{"compound": "cubic InP", "space_group": "F4̄3m, #216", "system": "substitutional Cu on the In site at a perfect screw dislocation, Burgers vector 1/2⟨110⟩, line along ⟨110⟩, core structure: glide set, reconstructed with a double period, one defect per 16.7 Å of line", "method": "r2SCAN meta-GGA", "remark": "this method missed its lab check in Si", "segregation energy from the bulk (charge state -2) to the dislocation core (charge state 0), Fermi level at mid-gap, sign chosen so that positive means attraction [eV]": 1.30, "segregation energy to the dislocation for charge state 0, sign chosen so that positive means attraction [eV]": 1.62, "segregation energy to the dislocation for charge state -2, sign chosen so that positive means attraction [eV]": 0.23}
{"compound": "cubic BAs", "space_group": "F4̄3m, #216", "system": "cadmium on the boron sublattice at the As-core 90° Shockley partial dislocation, Burgers vector 1/6⟨112⟩, line along ⟨110⟩, glide plane (111), core structure: glide set, with the double-period reconstruction, one defect per 13.5 Å of line", "method": "HSE06 on r2SCAN geometries", "remark": "the same calculation in r2SCAN missed its lab check in Si; includes the potential of a charged line, which depends on the cell", "segregation energy to the dislocation for charge state -1, sign chosen so that positive means attraction [eV]": 2.49}